{"formula": "GdTl9Te6", "sg": "I4/m", "case": "Cd substituting for Tl (9-fold site), 1 in 18", "xc": "r²SCAN", "remark": "doubtful", "net spin magnetic moment per cell [Bohr magnetons]": 14, "largest atomic spin magnetic moment [Bohr magnetons]": 7.065}
{"formula": "Mg11YCu", "sg": "C2/m", "xc": "PBEsol", "bulk modulus B0 [GPa]": 43}